Compound  Symmetry  Functional  Remark  Excess enthalpy over a mechanical mixture of R3m GaBP$_2$ and R3m GaAlP$_2$ [meV per atom]
AlB$_2$Ga$_3$P$_6$  No. 8  LDA  doubtful: it includes the strain energy of another functional's geometry  -4.736